Calculated properties

Crystal  Symmetry  Method  Result
C13H12MnN8  P-1  r²SCAN+rVV10  mean electron mass 22.00 electron masses
GdCuSi  No. 194  DFT (r2SCAN)  field gradient Vzz (Gd) -3.12 ×10²¹ V/m²; field gradient's asymmetry (Gd) 0.00; quadrupole coupling size (Gd) 95.7 MHz; highest NQR line (Gd) 47.8 MHz; field gradient Vzz (Cu) 6.73 ×10²¹ V/m²; field gradient's asymmetry (Cu) 0.00